Simulation summary

At the DFT-LDA level, MoTaS2Se2 in P-6m2 (sheared by +4.5% between the [11-20] and [1-100] axes) shows a theoretical bandgap of 0.0 eV.
At the r2SCAN+D3(BJ) level, a 2D form of GaS (constrained to the GaSe lattice) shows a lowest optical-branch frequency at the BZ center (negative for an imaginary mode) of 72.01 1/cm.
At the DFT (PBEsol) level, ordered Ga0.75Al0.25As in Pm (under biaxial strain of +2% in the (001) plane) (remark: doubtful) shows a strain-induced change in total energy of 8.883 meV atom⁻¹.
At the DFT (PBEsol) level, VOF in P2_1/c shows a volume per atom of 10 Å³/atom.